| formula | symmetry | case | method | result |
|---|---|---|---|---|
| LaTi2Zn | P4mm | - | r2SCAN | density of states within about 0.2 eV of the Fermi level 1.050 states/eV per atom; mean Fermi velocity 3.065 10⁵ m/s; Drude plasma energy (mean over directions) 4.095 eV; Drude plasma energy (in the basal plane) 4.486 eV; Drude plasma energy (along c) 3.172 eV; resistivity times mean free path, ρλ (mean over directions) 10.65 10⁻¹⁶ Ω m² |
| RuPt | P4/mmm | [100]–[001] shear strain: +4.5% | GAM | density of states within about 0.2 eV of the Fermi level 1.611 states/eV per atom; mean Fermi velocity 4.141 10⁵ m/s; energy relative to the unstrained cell 19.95 meV/atom; shear stress 9.590 GPa |
| GaSb4P2As3 | I-4m2 | - | r²SCAN+rVV10 | density of states within about 0.2 eV of the Fermi level 0.319 states/eV per atom |
| LaY5Al4 | P4/mmm | - | r2SCAN | density of states within about 0.2 eV of the Fermi level 0.585 states/eV per atom |